Calculated properties

The complex formed by Al at the Ga position and Zn at the Ga position in β-gallium oxide (charge +1, spin 1, on the Ga site with 4 O at a mean 1.84 Å and the Ga site with 6 O at a mean 2.00 Å, about C1 symmetry, nucleus: O with 3 Ga at 1.86 to 2.01 Å, 2.41 Å from the atom with the most spin) was studied in HSE06, where its smallest-magnitude principal value of the ¹⁷O hyperfine tensor equals -5.45 MHz, its intermediate-magnitude principal value of the ¹⁷O hyperfine tensor equals -5.58 MHz, its largest-magnitude principal value of the ¹⁷O hyperfine tensor equals -59.7 MHz and its core contribution to the ¹⁷O Fermi contact term equals 15.4 MHz.
Within HSE06, the complex formed by Cl at the O position and F at the O position in corundum (alumina) (charge +1, spin 1/2, about C1 symmetry, nucleus: O with 4 Al at 1.77 to 2.20 Å, 2.2 Å from the atom with the most spin) (remark: this charge is never the stable one) is found to have a smallest-magnitude principal value of the ¹⁷O hyperfine tensor of -123 MHz, an intermediate-magnitude principal value of the ¹⁷O hyperfine tensor of -123 MHz, a largest-magnitude principal value of the ¹⁷O hyperfine tensor of -164 MHz and a core contribution to the ¹⁷O Fermi contact term of 8.75 MHz.
The complex formed by Lu at the Hf position and S at the O position in monoclinic hafnium oxide (charge 0, spin 1/2, on the O site with 3 Hf at a mean 2.08 Å, about C1 symmetry, nucleus: O with 3 Hf at 2.08 to 2.15 Å, 2.57 Å from the atom with the most spin) was studied in HSE06 (remark: this charge is never the stable one), where its smallest-magnitude principal value of the ¹⁷O hyperfine tensor equals -2.02 MHz, its intermediate-magnitude principal value of the ¹⁷O hyperfine tensor equals -2.27 MHz, its largest-magnitude principal value of the ¹⁷O hyperfine tensor equals -17.1 MHz and its core contribution to the ¹⁷O Fermi contact term equals 3.89 MHz.
The complex formed by Cl at the O position and a vacant O site in baddeleyite (zirconia) (charge 0, spin 1/2, on the O site with 3 Zr at a mean 2.09 Å and the O site with 3 Zr at a mean 2.09 Å, about C1 symmetry, nucleus: O with 4 Zr at 2.14 to 2.27 Å, 3.78 Å from the atom with the most spin) was studied in HSE06, where its smallest-magnitude principal value of the ¹⁷O hyperfine tensor equals 0.78 MHz, its intermediate-magnitude principal value of the ¹⁷O hyperfine tensor equals 0.96 MHz, its largest-magnitude principal value of the ¹⁷O hyperfine tensor equals -6.39 MHz and its core contribution to the ¹⁷O Fermi contact term equals 1.55 MHz.
Within HSE06, the complex formed by Al at the Ge position and Y at the Ge position in hexagonal germanium dioxide (charge -1, spin 1/2, about C1 symmetry, nucleus: O with 1 Al at 1.81 Å and 1 Y at 2.22 Å, with the most spin) is found to have a smallest-magnitude principal value of the ¹⁷O hyperfine tensor of 90.2 MHz, an intermediate-magnitude principal value of the ¹⁷O hyperfine tensor of 91.4 MHz, a largest-magnitude principal value of the ¹⁷O hyperfine tensor of -297 MHz and a core contribution to the ¹⁷O Fermi contact term of 108 MHz.
Within HSE06, the complex formed by Zr at the Y position and a vacant O site in cubic yttrium oxide (space group Ia$\bar{3}$) (charge 0, spin 1/2, on the Y site with 6 O at a mean 2.28 Å, about C1 symmetry, nucleus: O with 4 Y at 2.26 to 2.31 Å, 5.73 Å from the atom with the most spin) is found to have a smallest-magnitude principal value of the ¹⁷O hyperfine tensor of -6.25 MHz, an intermediate-magnitude principal value of the ¹⁷O hyperfine tensor of -6.48 MHz, a largest-magnitude principal value of the ¹⁷O hyperfine tensor of -10.6 MHz and a core contribution to the ¹⁷O Fermi contact term of 0.89 MHz.
Within HSE06, the complex formed by B at the Si position and Si on the Hf site in zircon-type hafnium silicate (charge 0, spin 1/2, about C1 symmetry, nucleus: O with 2 Si at 1.67 to 1.86 Å and 1 Hf at 2.24 Å, 2.48 Å from the atom with the most spin) (remark: a lower, rearranged state exists) is found to have a smallest-magnitude principal value of the ¹⁷O hyperfine tensor of -5.91 MHz, an intermediate-magnitude principal value of the ¹⁷O hyperfine tensor of -6.00 MHz, a largest-magnitude principal value of the ¹⁷O hyperfine tensor of -26.1 MHz and a core contribution to the ¹⁷O Fermi contact term of 5.14 MHz.
Within HSE06, La on Hf's site next to a vacancy of O in HfZrO4 (space group Pc) (polar orthorhombic phase, Hf and Zr in alternate (001) planes, charge -2, spin 1/2, on the O site with 2 Hf and 1 Zr at a mean 2.11 Å, about C1 symmetry, nucleus: O with 2 Zr at 2.04 to 2.12 Å and 1 Hf at 2.07 Å, 6.22 Å from the atom with the most spin) is found to have a smallest-magnitude principal value of the ¹⁷O hyperfine tensor of -3.70 MHz, an intermediate-magnitude principal value of the ¹⁷O hyperfine tensor of -4.21 MHz, a largest-magnitude principal value of the ¹⁷O hyperfine tensor of -12.5 MHz and a core contribution to the ¹⁷O Fermi contact term of 1.63 MHz.
Within HSE06, Sc on Mg's site next to Sc on Mg's site in MgO (space group Fm-3m) (charge 0, spin 1, about D2h symmetry, nucleus: O with 6 Mg at 2.08 to 2.11 Å, 4.67 Å from the atom with the most spin, mean of 4 alike) is found to have a smallest-magnitude principal value of the ¹⁷O hyperfine tensor of -0.30 MHz, an intermediate-magnitude principal value of the ¹⁷O hyperfine tensor of -0.31 MHz, a largest-magnitude principal value of the ¹⁷O hyperfine tensor of -0.65 MHz and a core contribution to the ¹⁷O Fermi contact term of 0.01 MHz.